Calculated properties

WRu3 in P63/mmc, (0001) surface by DFT (r2SCAN) → WF 4.67 eV
AlTiTaO6 in P42nm by r²SCAN with the gap of HSE06, with independent particles → k_film(193 nm) 0.89, index of refraction of the film at 193 nm 2.34
Hf₄CoSi in P4/mcc by DFT (r2SCAN) (remark: the magnetic order is undecided) → net magnetization 0.00 μB per atom
YSb₃Se₆ in P2₁/m, (102̄)-oriented surface by DFT (r2SCAN) → surface energy γ 0.13 J/m^2
α-Ti by DFT (r2SCAN) → net magnetization 0.00 μB per atom
Cr₃C₂N in P6̄2m by DFT (r2SCAN) → B0 373 GPa
InSnI₃ in Pnma by r²SCAN+rVV10 → volume 39.3 A^3/atom
MgBeBN in P3̄m1 by DFT (r2SCAN) → volume 8.4 A^3/atom
MnTiGeO5 in Pnnm by r²SCAN+U → volume 13.5 A^3/atom
RuMo₂Te₄ in P1̄ by r²SCAN+rVV10 → volume 25.3 A^3/atom
Y₂Ir₃Cu in P6₃/mmc by DFT (r2SCAN) → volume 17.5 A^3/atom
half-Heusler ZrRhSb by DFT (r2SCAN) → shear modulus 69 GPa, E-modulus 180 GPa
Zn₂SiS₂ in Pmn2₁ by DFT (r2SCAN) → net magnetization 0.00 μB per atom
Sr₂TeO₅ in Pna2₁, temperature: 300 by Boltzmann equation in PET-MAD, on a structure that the potential relaxed and DFT didn't → average lattice thermal conductivity at room temperature from the Boltzmann transport equation with a machine-learned potential 0.91 W/(m·K), isotopically pure mean κL at room temperature (MLIP, BTE) 0.91 W/(m·K), average phonon linewidth-to-frequency ratio at room temperature from the Boltzmann transport equation with a machine-learned interatomic potential 6.16 %, κC/(κP + κC) at room temperature (phonon BTE, ML potential) 50.23 %, four-phonon scattering rate normalized to the total rate for heat-carrying phonons at room temperature (BTE with MLP force constants) 18.2 %, phonon mean free path at which the normalized cumulative κL reaches 0.5 (BTE with an MLFF, T = 300 K) 2.4 nm
TiReAl₂ in Fm3̄m by DFT (r2SCAN) → volume 14.8 A^3/atom
ZrTiNb in P3m1 by DFT (r2SCAN) → formation energy per atom 0.10 eV/atom
Pd3Au2Cd in C2/m by DFT (r2SCAN) → ρph(300 K) along the best-conducting direction (r2SCAN) 2.85 μΩ·cm
LiGa₂ in R3̄m by DFT (r2SCAN) → net magnetization 0.00 μB per atom
Mg₅CdS₆ in C2/m by hybrid DFT (HSE06) → theoretical minimum direct energy gap 3.08 eV, theoretical band gap in the presence of spin-orbit coupling 3.07 eV, ρ 3.27 g/cm³, energy above the convex hull of competing phases 35 meV per atom
B2P2O7F2 in P1 by DFT (r2SCAN) → static dielectric constant κ 4.1
HgCd₂SeS₂ in Imm2 by r²SCAN+rVV10 → ρ 5.98 g/cm³, energy above the convex hull of competing phases 32 meV per atom
Be3AlN3 in P63/mmc by hybrid DFT (HSE06) → net magnetization 0.00 μB per atom
Gd₂CuMnO₆ in P2₁/m by derived from displacements and Berry phases for the dielectric response (r²SCAN+U) → average frequency ω_avg of the polar lattice vibrations 238 cm⁻¹
Li₄UO₅ in I4/m by hybrid DFT (HSE06) → theoretical minimum direct energy gap 4.11 eV